| compound | functional | remark | ΔE_v (film relative to the substrate) [eV] | ΔE_c (film relative to the substrate) [eV] |
|---|---|---|---|---|
| cubic CuCl(100) on top of tetragonal ZnGeP₂(100), fit 2 | HSE | this method missed its lab check | 0.65 | 1.14 |
| monoclinic MgGeO₃(010) on top of monoclinic BiScO₃(010) | r2SCAN+rVV10 with HSE06 band edges | - | -0.25 | 0.82 |
| orthorhombic PbCl₂(001) on top of rhombohedral Bi₂Te₃(0001) | r2SCAN+rVV10 with HSE06 band edges | - | -1.88 | 2.18 |
| tetragonal AgInS₂(101) on top of tetragonal CdGeAs₂(101), fit 2 | HSE | this method missed its lab check | -0.32 | 0.68 |